Zr2N2S (P63/mmc) by r2SCAN => cv at 298 K 0.398 J g⁻¹ K⁻¹